Computed values

r²SCAN gives Ta2AlC (space group P63/mmc) a mean net Bader charge per Ta atom of 1.03 e, a mean net Bader charge per Al atom of -0.08 e and a mean net Bader charge per C atom of -1.97 e.